DFT results

single gas-phase pair of neutral O and Sn atoms, lowest-lying state found, central collision (b = 0), energy in the centre-of-mass frame
functional: scalar-relativistic PBE0
remark: not checked against measurements
distance of closest approach (at 1 eV): 1.425 Å
distance of closest approach (at 3 eV): 1.385 Å
distance of closest approach (at 10 eV): 1.289 Å
distance of closest approach (at 30 eV): 1.139 Å
distance of closest approach (at 100 eV): 0.904 Å
distance of closest approach (at 300 eV): 0.678 Å

single gas-phase pair of neutral In and Xe atoms, lowest-lying state found, central collision (b = 0), energy in the centre-of-mass frame
functional: scalar-relativistic PBE0
remark: not checked against measurements
distance of closest approach (at 1 eV): 2.639 Å
distance of closest approach (at 3 eV): 2.313 Å
distance of closest approach (at 10 eV): 1.944 Å
distance of closest approach (at 30 eV): 1.613 Å
distance of closest approach (at 100 eV): 1.273 Å
distance of closest approach (at 300 eV): 1.006 Å

single gas-phase pair of neutral Ca and Hf atoms, lowest-lying state found, central collision (b = 0), energy in the centre-of-mass frame
functional: scalar-relativistic LDA
remark: not checked against measurements; lacks spin-orbit coupling, which matters here
distance of closest approach (at 1 eV): 2.019 Å
distance of closest approach (at 3 eV): 1.849 Å
distance of closest approach (at 10 eV): 1.607 Å
distance of closest approach (at 30 eV): 1.354 Å
distance of closest approach (at 100 eV): 1.071 Å

an isolated pair of neutral Ga and Sn atoms, lowest electronic state found, head-on collision, by centre-of-mass energy
functional: scalar-relativistic LDA
remark: not checked against measurements
distance of closest approach (at 1000 eV): 0.637 Å
distance of closest approach (at 3000 eV): 0.4584 Å

single gas-phase pair of neutral Ar and V atoms, lowest-lying state found, central collision (b = 0), energy in the centre-of-mass frame
functional: scalar-relativistic PBE0
remark: not checked against measurements
distance of closest approach (at 1 eV): 2.088 Å
distance of closest approach (at 3 eV): 1.835 Å
distance of closest approach (at 10 eV): 1.544 Å
distance of closest approach (at 30 eV): 1.255 Å
distance of closest approach (at 100 eV): 0.939 Å
distance of closest approach (at 300 eV): 0.710 Å

single gas-phase pair of neutral Ne and Zn atoms, lowest-lying state found, central collision (b = 0), energy in the centre-of-mass frame
functional: scalar-relativistic CCSD(T)
remark: not checked against measurements
distance of closest approach (at 1000 eV): 0.4181 Å
distance of closest approach (at 3000 eV): 0.2742 Å

an isolated pair of neutral Ne and Hg atoms, lowest electronic state found, head-on collision, by centre-of-mass energy
functional: scalar-relativistic Hartree-Fock
remark: not checked against measurements
distance of closest approach (at 1 eV): 2.255 Å
distance of closest approach (at 3 eV): 1.907 Å
distance of closest approach (at 10 eV): 1.570 Å
distance of closest approach (at 30 eV): 1.296 Å
distance of closest approach (at 100 eV): 1.006 Å
distance of closest approach (at 300 eV): 0.760 Å

single gas-phase pair of neutral Pd and Sn atoms, lowest-lying state found, central collision (b = 0), energy in the centre-of-mass frame
functional: scalar-relativistic MP2
remark: not checked against measurements
distance of closest approach (at 1 eV): 1.877 Å
distance of closest approach (at 3 eV): 1.810 Å
distance of closest approach (at 10 eV): 1.665 Å
distance of closest approach (at 30 eV): 1.473 Å
distance of closest approach (at 100 eV): 1.218 Å
distance of closest approach (at 300 eV): 0.965 Å

single gas-phase pair of neutral He and S atoms, lowest-lying state found, central collision (b = 0), energy in the centre-of-mass frame
functional: scalar-relativistic ωB97M-V
remark: not checked against measurements
distance of closest approach (at 1 eV): 1.834 Å
distance of closest approach (at 3 eV): 1.187 Å
distance of closest approach (at 10 eV): 0.926 Å
distance of closest approach (at 30 eV): 0.729 Å
distance of closest approach (at 100 eV): 0.523 Å
distance of closest approach (at 300 eV): 0.3394 Å

single gas-phase pair of neutral Y and Te atoms, lowest-lying state found, central collision (b = 0), energy in the centre-of-mass frame
functional: scalar-relativistic ωB97M-V
remark: not checked against measurements
distance of closest approach (at 1000 eV): 0.702 Å
distance of closest approach (at 3000 eV): 0.4956 Å

single gas-phase pair of neutral Ne and Y atoms, lowest-lying state found, central collision (b = 0), energy in the centre-of-mass frame
functional: scalar-relativistic PBE0
remark: not checked against measurements
distance of closest approach (at 1 eV): 2.066 Å
distance of closest approach (at 3 eV): 1.766 Å
distance of closest approach (at 10 eV): 1.477 Å
distance of closest approach (at 30 eV): 1.207 Å
distance of closest approach (at 100 eV): 0.906 Å
distance of closest approach (at 300 eV): 0.682 Å

single gas-phase pair of neutral O and Ca atoms, lowest-lying state found, central collision (b = 0), energy in the centre-of-mass frame
functional: scalar-relativistic MP2
remark: not checked against measurements
distance of closest approach (at 1 eV): 1.342 Å
distance of closest approach (at 3 eV): 1.285 Å
distance of closest approach (at 10 eV): 1.146 Å
distance of closest approach (at 30 eV): 0.956 Å
distance of closest approach (at 300 eV): 0.561 Å
distance of closest approach (at 1000 eV): 0.3546 Å